Within rVV10, Hf3S4Se2 (P31m) is found to have a volume of 23.8 Å³/atom.

H₆LaNaRu (F4̄3m) was studied in DFT (PBEsol), where its volume equals 10.5 Å³/atom.